Computed values

At the r²SCAN ΔSCF on r²SCAN+rVV10 geometries level, a C atom (in a molecule with no bond to the surface; bonded to 3 H and N; one of 8 alike) of intact adsorbed Sn(NMe2)4 on amorphous SiO2 with 4.1 Si-CH3 per nm² (coverage 0.69 per nm²) (remark: its lab check passed, but had no case like this; one small patch, and a learned potential made the glass) shows a C 1s core-level binding energy (CLBE, from the surface's pre-adsorption vacuum level, aligned to one measured peak) of 290.39 eV.